Simulation summary

Crystal & Method & Relative energy (starting structure = 0) [eV] \\
\hline
Si: the Si(001) surface with 4 O and 1 H added, structure b82c1b & PBEsol & -7.15 \\
HfO2: polar orthorhombic HfO2 with 3 Si and 1 H added, and 3 Hf removed, in charge state −1, structure bd13cf & PBEsol & -1.78 \\